- Mo₃Te₄ (R3̄), substitutional vanadium on the molybdenum site, sublattice concentration 1/12: DFT-LDA (remark: doubtful: it includes the strain energy of another functional's geometry) substitution energy -0.14 eV
- Ag4GeSb3Te8 (R-3m), Br substituting for Te (next to 3 Ag and 3 Sb), 1 in 16: r2SCAN+SOC (remark: doubtful: it includes the strain energy of another functional's geometry) substitution energy -0.38 eV
- ZnGeO₃ (Pnma), substitutional silicon on the germanium site (SiGe), sublattice concentration 1/8: DFT (PBEsol) substitution energy -2.74 eV
- Sn4Ge4SSe7 (Pm), Br substituting for Se (site 5 of 5), 1 in 14: HSE06 hybrid DFT (remark: doubtful: it includes the strain energy of another functional's geometry) substitution energy 0.92 eV
- ZrCu₂Ga (Fm3̄m), substitutional silicon on the gallium site (SiGa), sublattice concentration 1/8: BEEF-vdW substitution energy 0.50 eV
- Ga₇AlTe₄Se₄ (P3m1), substitutional germanium on the gallium site (GeGa) (site 5 of 7), sublattice concentration 1/21: HSE06+D3(BJ) (remark: doubtful: it includes the strain energy of another functional's geometry) substitution energy 1.50 eV
- ScTe (P6₃/mmc), substitutional lead on the scandium site (PbSc), sublattice concentration 1/16: HSE06 hybrid DFT substitution energy 2.63 eV
- KNaMg₂Bi₂ (P4mm), substitutional tellurium on the bismuth site (TeBi) (site 1 of 2), sublattice concentration 1/8: BLYP (remark: doubtful: it includes the strain energy of another functional's geometry) substitution energy -0.40 eV